| Crystal | Symmetry | System | Functional | Remark | Result |
|---|---|---|---|---|---|
| Se-doped Σ9 (114)[1-10] symmetric tilt grain boundary in bcc Mo | - | solute on the most highly compressed Mo site, 0.84 nm² of boundary per solute atom | r²SCAN | this method missed its lab check | segregation energy from a substitutional site in bulk Mo (negative if bound) -1.84 eV |
| 4H-SiC | P63mc | La on Si's site, 4H polytype, quasi-cubic (k) Si site, neutral, 1 unpaired electron | r²SCAN | - | displacement of La from the lattice site 0.16 Å |
| CaAg2 | Imma | (001)-oriented single crystal, current direction [100], completely diffuse boundary scattering at the surfaces | r2SCAN + a Boltzmann size-effect model | not checked against measurements; its bulk resistivity comes from a calculation that missed its lab check | square-wire resistivity at 295 K (5 nm wide) 23.6 μΩ cm; square-wire resistivity at 295 K (10 nm wide) 14.8 μΩ cm; square-wire resistivity at 295 K (20 nm wide) 10.2 μΩ cm |
| the reaction Ir(C2H4)2(acac)* + O* → Ir(CH3C(O)CC(CH3)O)(C2H4)2* + OH* on Ir(211) precovered with 7.7 O per nm² | - | 1.82 nm² cell, acac: acetylacetonate | harmonic transition-state theory on RPBE//rev-vdW-DF2 | the barrier may be too high, as the path starts above the reactants' lowest state; may be too fast, as any rise to the separated fragments isn't counted | log10 of the forward rate constant in s⁻¹ (200 °C, per site at unit coverages) -23.1; log10 of the forward rate constant in s⁻¹ (300 °C, per site at unit coverages) -16.9; log10 of the forward rate constant in s⁻¹ (400 °C, per site at unit coverages) -12.6 |
| single Nb adatom at a square-microfacet (A-type) step on the Cu(111) surface | - | - | transition-state theory on r2SCAN+rVV10 | this method missed its lab check on barriers; the adatom is metastable, as it's lower once it enters or rearranges the surface | rate per path of descending the step by a hop (25 °C) 0.00071 s⁻¹; rate per path of descending the step by a hop (100 °C) 0.86 s⁻¹; rate per path of descending the step by a hop (250 °C) 2900 s⁻¹; rate per path of descending the step by a hop (400 °C) 260000 s⁻¹ |
| amorphous oxide with a metal composition of In:Ga:Zn = 4:2:3 | - | O atom (bonded to 2 Ga and 1 Zn; to 2 Ga and 2 Zn without the defect; 3.12 Å from the defect) at an O vacancy holding one H (charge -1; as H on metal; the missing O was bonded to 1 In, 1 Ga and 2 Zn; nearest metals Ga at 1.7 Å, Zn at 1.9 Å, Zn at 1.9 Å, In at 2.6 Å and Ga at 3.2 Å) | r²SCAN | not checked against measurements; a learned potential made the glass; metals trap two of the electrons, and in HSE06 such forms are almost never as stable as charge +1; without the cell's charged background, about 0.2 eV higher per unit of positive charge; with the core hole its sign may differ | initial-state O 1s binding-energy shift (relative to its element's mean in the defect-free film) 0.64 eV; initial-state O 1s binding-energy shift (relative to the same atom without the defect) -0.15 eV |
| zinc blende InP | - | (N_P + Si_In) complex, charge +1, C3v symmetry, local vibrational mode: the 2nd highest of 6, 2-fold degenerate | RPBE at r2SCAN's lattice | - | harmonic wavenumber (64-site cell, one k-point) 403 cm-1 |
| monoclinic ZrO2 | - | (La_Zr + Ti_Zr) complex, charge -2, spin 1/2, about C1 symmetry, nucleus: Ti with 7 O at 1.92 to 2.66 Å, part of the defect and with the most spin | PBEsol on HSE06 geometries | transition-metal guests' couplings missed their lab check; the orbital term is left out, and may be large | axial ⁴⁷Ti hyperfine coupling b (A∥ = a + 2b) -13.8 MHz |
| alpha-quartz SiO2 | P3221 | (Ga_Si + K_i) complex, charge +1, spin 1/2, about C1 symmetry, nucleus: Si with 4 O at 1.59 to 1.63 Å, 3.89 Å from the atom with the most spin | PBEsol on HSE06 geometries | HSE06, which gave the structure, may spread the hole too far; the isotropic part lacks core polarization | isotropic ²⁹Si hyperfine coupling a 4.04 MHz; axial ²⁹Si hyperfine coupling b (A∥ = a + 2b) -0.49 MHz |
| gas-phase reaction GeCl4 + CH3SH → GeCl3SCH3 + HCl | - | - | transition-state theory with Eckart tunneling on PBE0-D3(BJ)//ωB97X-D3(BJ) | the same calculation in ωB97M-V missed its lab check on rates | log10 of the rate constant in cm³ molecule⁻¹ s⁻¹ (100 °C, high-pressure limit) -25.1; log10 of the rate constant in cm³ molecule⁻¹ s⁻¹ (200 °C, high-pressure limit) -22.8; log10 of the rate constant in cm³ molecule⁻¹ s⁻¹ (300 °C, high-pressure limit) -21.2; log10 of the rate constant in cm³ molecule⁻¹ s⁻¹ (400 °C, high-pressure limit) -20.1 |
| polar orthorhombic HfO2 | Pca21 | (Ti_Hf + H_i) complex, charge -3, spin 1, about C1 symmetry, nucleus: O with 3 Hf at 2.04 to 2.32 Å, 1 H at 2.15 Å and 1 Ti at 2.25 Å, 2.25 Å from the atom with the most spin | HSE | the electron may be partly the host's own | isotropic ¹⁷O hyperfine coupling a 1.94 MHz; axial ¹⁷O hyperfine coupling b (A∥ = a + 2b) -0.54 MHz; quadrupole coupling eQVzz/h of ¹⁷O 0.51 MHz; field-gradient asymmetry η 0.74; net spin on the atom (in its Voronoi cell) 0.029 electrons; net s spin on the atom (in its PAW sphere) -0.001 electrons |
| clean β-Si3N4(0001) surface | - | As atom (bonded to 3 H, and to Si of the surface) of intact adsorbed AsH3, adsorption density 0.67 nm⁻² | r2SCAN on r2SCAN+rVV10 geometries | the surface is metastable, as it has a lower form; at best metastable, as a reacted form is lower | Bader charge of As (ground state) 0.63 e; Bader charge of As (with the core hole, counting its charge) 0.39 e; adsorbate's gain of Bader electrons with the core hole (which overstates the charge transfer) 0.34 |
| wurtzite AlN | P63mc | (Li_Al + Si_Al) complex, charge 0, C1 symmetry, local vibrational mode: the 2nd highest of 2, mainly a stretch of N-Li, in a phonon gap | RPBE at r2SCAN's lattice | its lab check passed, but had no case like this | harmonic wavenumber 595 cm-1 |
| SiH2Cl2* dissociation to SiHCl2* + H* on the (111) face of Si-terminated NiSi2 carrying 1.7 PF3 per nm² | - | 1.15 nm² surface supercell | r2SCAN+rVV10//rev-vdW-DF2 | the same calculation in rev-vdW-DF2 missed its lab check on clean surfaces' barriers; an adsorbed state may be short-lived | activation barrier from the adsorbed reactant 0.54 eV; reverse activation barrier from the separately adsorbed products 1.64 eV |
| interstitial H at the coincidence interface of Si-terminated CoSi2(111) with β-Si3N4(0001) | - | one solute atom per 0.49 nm², matched at 4:1 surface cells, rotated by 0°, Si3N4 strained by -1.2% and -1.2% | RPBE | the same calculation in r2SCAN missed its lab check; an idealized interface, with no sites tried inside the Si3N4; depends on the coverage, as the cell is narrow; the fracture surfaces are metastable; holds only for this coverage, as the guest rebuilds the face; includes a transfer of charge that parted faces wouldn't have | Rice-Wang change in the work of separation per solute atom (negative if embrittling) (solute on the Si3N4 fracture surface) -0.74 eV |
| amorphous oxide with a metal composition of In:Ga:Zn = 2:3:1 | - | O atom (bonded to 2 In, 1 Ga and 1 Zn; 2.76 Å from the defect) at an O vacancy with one H 6.0 Å away (charge -1; as H on metal; the missing O was bonded to 1 In and 2 Ga; the metals nearest to the vacant site are In at 2.0 Å, Zn at 2.3 Å, Ga at 2.5 Å, Ga at 3.0 Å and In at 3.1 Å) | HSE06 on r2SCAN geometries | such values missed their lab check; a learned potential made the glass; it may ionize in a larger cell; metals trap two of the electrons, and in HSE06 such forms are almost never as stable as charge +1 | quadrupole coupling C_Q of ¹⁷O 3.23 MHz |